{"formula": "LaPt4Zn", "sg": "F-43m", "case": "Ni at the Pt position (Ni_Pt), site fraction 1/16", "xc": "GGA-PBEsol", "density of states within about 0.4 eV of the Fermi energy [states/eV per atom]": 0.457}
{"formula": "Ga8Al2N4As3P3", "sg": "Pm", "xc": "SevenNet-l3i5 (machine-learned potential)", "polycrystalline P-wave velocity [km s⁻¹]": 5.300, "transverse sound velocity vt of the polycrystalline aggregate [km s⁻¹]": 2.622, "elastic Debye temperature θD [K]": 336.4}
{"formula": "USi3 (uranium trisilicide)", "sg": "Pm-3m", "case": "Sr at the U position (Sr_U), site fraction 1/8", "xc": "r²SCAN", "lattice parameter a [Å]": 4.036, "average bond length at the dopant site (12 nearest neighbors) [Å]": 2.894, "change in average atomic volume [%]": 2.174}
{"formula": "chalcopyrite CuAlSe2", "sg": "I-42d", "case": "Sb substituting for Al, 1 in 8", "measured": "undoped CuAlSe2 (I-42d): band gap = 2.7 eV", "xc": "evGW0@r2SCAN", "calculated maximum bandgap in the neighbourhood of the Fermi energy [eV]": 1.421, "calculated HOMO-LUMO gap [eV]": 1.421}
{"formula": "Hf3NbCN2", "sg": "I4mm", "case": "Ti at the Hf position (Ti_Hf) (4-fold site), site fraction 1/15", "xc": "HSE", "density of states within about 0.4 eV of the Fermi energy [states/eV per atom]": 0.337}
{"formula": "O2I", "sg": "P21/c", "xc": "DSH", "calculated maximum bandgap in the neighbourhood of the Fermi energy [eV]": 3.172, "calculated HOMO-LUMO gap [eV]": 3.172}
{"formula": "Ag3ScAl2O6", "sg": "C2/m", "xc": "GGA-PBEsol", "imaginary refractive index (193 nm)": 0.850, "directionally averaged long-wavelength refractive index": 2.472}
{"formula": "NbW3", "sg": "Fm-3m", "xc": "HSE", "density of states within about 0.4 eV of the Fermi energy [states/eV per atom]": 0.339}
{"formula": "beta-diarsenic tritelluride", "sg": "R-3m", "case": "ultrathin sheet, 3L", "xc": "HSE06+D3", "nearest-neighbor distance averaged over all atoms [Å]": 2.831}
{"formula": "Y2IrAl3", "sg": "P63/mmc", "case": "La at the Y position (La_Y), site fraction 1/12", "xc": "optB88-vdW", "density of states within about 0.4 eV of the Fermi energy [states/eV per atom]": 0.588}
{"formula": "VMoPt4Si6", "sg": "Pm", "case": "neutral vacancy on the Si sublattice (v_Si) (site 4 of 6), periodic cell with 24 atoms", "xc": "r²SCAN", "density of states within about 0.4 eV of the Fermi energy [states/eV per atom]": 0.393}
{"formula": "Mg4RhPd2Au", "sg": "R-3m", "case": "neutral antisite Au on the Rh sublattice (Au_Rh), 32-atom simulation cell, with respect to the elemental phases", "xc": "HSE", "remark": "doubtful: it includes the strain energy of another functional's geometry", "defect formation enthalpy ΔHf [eV]": 0.11}
{"formula": "Zr2PtGe(010)", "sg": "P21/m", "case": "5.9 Å thick film", "xc": "r²SCAN", "surface energy γ [J/m²]": 1.87}
{"formula": "MgRuCoGe", "sg": "F-43m", "case": "neutral vacancy on the Mg sublattice (V_Mg), periodic cell with 32 atoms", "xc": "GGA-PBEsol", "density of states within about 0.4 eV of the Fermi energy [states/eV per atom]": 0.893}
{"formula": "MoP (molybdenum monophosphide)", "sg": "P3m1", "case": "Sr at the Mo position (Sr_Mo), site fraction 1/18", "xc": "HSE", "density of states within about 0.4 eV of the Fermi energy [states/eV per atom]": 0.317}
{"formula": "Hf2FeIn", "sg": "P4/mmm", "xc": "GGA-PBEsol", "lattice parameter a [Å]": 3.026, "cell length c [Å]": 7.881}